DFT results

interstitial H near the interface of SiO2 on relaxed Si0.25Ge0.75(001) (8.6 Å into the Si0.25Ge0.75 from interface 1, bonded to 1 Ge + 1 Si at charge +1, bonded to 1 Si at charge -1, Fermi level at the VBM of Si0.25Ge0.75, against H2 molecules) was studied in HISS (remark: one site in one model; not checked against measurements), where its E^f (q = +1) equals 1.01 eV, its E^f (q = 0) equals 1.82 eV and its E^f (q = -1) equals 2.10 eV.

C_i near the interface of nitrided SiO2 with polar-face 4H-SiC (5.6 Å into the amorphous SiO2 from interface 1, the Si face, (0001), of 4H-SiC against nitrided SiO2, bonded to 1 O + 1 Si at charge +2, bonded to 1 O + 2 Si at charge -1, Fermi level at the VBM of 4H-SiC, against graphite) was studied in HISS (remark: one site in one model; includes a wider rearrangement of the stack; not checked against measurements), where its E^f (q = +1) equals 4.52 eV, its E^f (q = 0) equals 4.55 eV and its E^f (q = -1) equals 7.99 eV.